DFT results

Formula; Symmetry; System; Theory; Remark; Result
gallium zinc oxide (amorphous, 1 Ga per 5 Zn); -; "Zn atom (bonded to 4 O; 3.45 Å from the defect) at an O vacancy holding one H (charge -1; as H on metal; the missing O was bonded to 1 Ga and 3 Zn; nearest metals Ga at 1.6 Å, Zn at 1.7 Å, Zn at 2.1 Å, Zn at 2.2 Å and Zn at 3.0 Å)"; r²SCAN; "not checked against measurements; a learned potential made the glass; it may ionize in a larger cell; metals trap two of the electrons, and in HSE06 such forms are almost never as stable as charge +1; without the cell's charged background, about 0.2 eV higher per unit of positive charge; with the core hole its sign may differ"; "initial-state Zn 1s binding energy relative to the average for zinc in the defect-free film -0.02 eV; defect-induced initial-state shift in the Zn 1s binding energy of the same atom -0.29 eV"
hydroxylated monoclinic HfO2(-111), with 2.3 terminal OH and 2.3 bridging OH per nm²; -; "C atom (in C4H12GaN2; bonded to 3 H and N; one of 4 alike) of the adsorbed product of the step O-H* + Ga(NMe2)3 → O-Ga(NMe2)2* + HNMe2, coverage 0.76 per nm²"; r2SCAN on r2SCAN+rVV10 geometries; the product may have lower forms; "Q_Bader of C (ground state) 0.31 e; C Bader charge (core-hole state, incl. hole charge) -0.80 e; ΔN_Bader of the adsorbate (core-hole state minus ground state, overestimates charge transfer) 0.16; CLS_max − CLS_min for C 1s over like atoms (initial state) 0.33 eV"
w-AlN; -; C–Sc defect pair (C_N–Sc_Al), charge +3, atom: Al with 4 N at 1.81 to 2.34 Å and 1 C at 2.00 Å, 2.0 Å from the defect; r2SCAN ΔSCF; "such values missed their lab check, which had only other elements; an unsure alignment"; "Al 2p XPS chemical shift relative to the defect-free host 1.59 eV; initial-state Al 2p binding-energy shift with respect to the pristine crystal 1.72 eV"
the second transition state in the aqueous cleavage of the Zn-O bond of Zn(OH)(H2O)2-OSn(OH)3 (a cluster model of an oxide of In, Ga, Zn or Sn, such as IGZO or ITO) by oxalic acid; -; "3 further explicit waters, etchant at 1 mol/L, a path on which the metal first binds the new group; at this point: Zn-O forms"; ωB97M-V/SMD//B3LYP-D4; -; bond order (Wiberg) of the Zn–O linkage to the departing fragment 0.13
indium gallium oxide (amorphous, 1 In per 2 Ga); -; "O atom (bonded to 1 In and 2 Ga; 2.63 Å from the defect) at interstitial H (charge -1; as a hydroxyl; nearest metals Ga at 2.5 Å, Ga at 2.6 Å, In at 2.8 Å, In at 3.0 Å and In at 3.1 Å)"; r²SCAN; "such values missed their lab check; a learned potential made the glass; metals trap two of the electrons, and in HSE06 such forms are almost never as stable as charge +1; includes a lasting rearrangement of the glass"; "C_Q(¹⁷O) 5.45 MHz; electric-field-gradient (EFG) asymmetry η 0.49"
(000-1) face of 4H-SiC with one H on each top C atom, after adsorbing 8.1 H atoms per nm²; -; surface unit cell of 0.98 nm²; r2SCAN+rVV10; "a rebuilt layer, which a real surface needn't reach; on the hexagonally stacked one of this polytype's two terraces; this method missed its lab check on level shifts"; "HOMO level of the slab's upper half relative to vacuum -4.71 eV; CBM of the slab's upper half vs. vacuum -1.78 eV"
gaseous AlMe2(NC4H8); -; name: dimethyl(pyrrolidino)aluminium; ωB97M-V without VV10//ωB97X-D3(BJ); -; permanent dipole moment 0.36 D
hydroxylated (101) face of α-cristobalite SiO2 with 4.9 OH nm⁻² present as single silanols; -; band of the O-H stretch of weakly hydrogen-bonded OH bonded to Si (3 modes per cell) at the reacting site before the step La-O-H* + HfCl4 → La-O-HfCl3* + HCl (earlier: LaCp3 binds at O-H and loses Cp as CpH, then H2O replaces the grafted group's Cp with OH, releasing CpH (twice)), 1.6 nm² supercell; rev-vdW-DF2; other bonds also changed, which the equation doesn't show; mean length of the bonds involved in the stretch 0.975 Å
step CH3CH(CH3)OH* → CH3C(CH3)OH* + H* on hfac-precovered Ir(111) (1.9 hfac/nm²); -; 1.61 nm² cell, hfac: hexafluoroacetylacetonate; harmonic transition-state theory on rev-vdW-DF2; "this method missed its lab check on clean surfaces' barriers; the barrier may be too low, as DFT didn't follow the whole path; any barrier to entering the layer is left out; may be too fast, as any rise to the separated fragments isn't counted"; log10 of the reactive sticking coefficient at 300 °C, neglecting site blocking by the layer -0.2
V_O in a-In-La-O (In:La = 5:1); -; -; DD-PBE0; "a learned potential made the glass; not checked against measurements; some of its traps are shallow in r2SCAN, and may ionise in a larger cell; at some sites another trap is over 1 eV lower"; "SD of the (+2/0) CTL over sites 0.46 eV; site-to-site standard deviation of the +2/0 thermodynamic transition level, allowing any energy-lowering hop in each charge state 0.47 eV; standard deviation over sites of the +2/0 transition level, both charges at one site 0.50 eV"
HfSiO4; I41/amd, no. 141; P–H defect pair (P_Si–H_i), charge 0, atom: Hf with 8 O at 2.10 to 2.29 Å, 3.1 Å from the defect; r2SCAN ΔSCF; "such values missed their lab check, which had only other elements; the frozen core may make Hf's shifts 10 to 20% too large"; "Hf 4f XPS chemical shift relative to the defect-free host -0.27 eV; initial-state Hf 4f binding-energy shift with respect to the pristine crystal -0.26 eV; core-hole screening component of the hafnium 4f XPS chemical shift vs. the defect-free crystal -0.01 eV"
hydroxylated hexagonal La2O3(0001), with 10.0 OH per nm²; -; "O atom (in CHO2; bonded to C, and to 2 La of the surface; accepting an H bond from O) of the adsorbed product of the step OH* + HCOOH → O2CH* + H2O, coverage 0.83 per nm²"; r2SCAN ΔSCF on r2SCAN+rVV10 geometries; "not checked against measurements; one of several forms of this termination; the surface is metastable, as it has a lower form; the product may have lower forms; a little less sure, as it converged slowly"; "ΔBE(O 1s) vs. O bonded to C in HCOOH(g) -2.98 eV; electronic relaxation part of the oxygen 1s XPS shift, referenced to O attached to C in HCOOH vapour -2.06 eV"
initially unterminated α-Al2O3(0001) carrying O-to-2 F replacements at 5.1 per nm²; -; recoil ejection of AlF from the surface, AlF pushed outward along the surface normal as a whole, 2 Al-O and 2 Al-F bonds to the substrate, Al 1.15 Å under the highest atom, 1.37 nm² surface cell, 0 K; r²SCAN; not checked against measurements; energy to remove a neutral AlF fragment to infinity without any relaxation 11.63 eV
(110) surface of zinc-blende ZnS with a H2S coverage of one per top Zn, one third of it dissociated into SH and H; -; etch step *Zn + *SH + HF(g) + HF(g) → *Zn-F + HF(g) + H2S(g) (HF turning SH into H2S, with a second HF as the proton's relay), surface unit cell of 1.22 nm²; r2SCAN+rVV10; "not checked against measurements; other bonds change too; the reference surface relaxed to a lower form"; reaction energy from the separated reactants to the separated products 0.89 eV
melt-quenched amorphous InGaZnO4 (quench rate 3 K/ps); -; "O atom (of a hydroxyl; neighbours Zn at 1.90 Å (which has 4 O), Zn at 1.95 Å (4 O), Zn at 2.03 Å (5 O); H at 1.032 Å; 1.03 Å from the defect) at interstitial H (charge +1; as a hydroxyl; nearest metals Zn at 2.3 Å, Zn at 2.4 Å, Zn at 2.5 Å, Ga at 2.6 Å and In at 2.9 Å), 1 eV smearing, energy calibration from the experimental ZnO peak position"; r2SCAN with half a core hole; "such values missed their lab check; a learned potential made the glass; includes a lasting rearrangement of the glass"; "E_onset (O K-edge, σ = 0.25 Mb) 533.61 eV; O K-edge XAS centroid (528–548 eV) 540.74 eV; oxygen K-edge absorption peak energy (1st of 3 peaks) 537.9 eV; photon energy of O K-edge absorption peak 2 of 3 542.3 eV; energy of the 3rd of 3 peaks in the O K-edge XAS spectrum 545.3 eV"
CH3CH2I* → CH3CHI* + H* on Mo(110) precovered with 10.7 F/nm²; -; 1.12 nm² surface supercell; rev-vdW-DF2; "this method missed its lab check on clean surfaces' barriers; the layer has a lower arrangement that the search missed; the layer rearranges into a higher form than its reference, and a lower one may exist"; ETS − EIS, with the adsorbed reactant as initial state 1.21 eV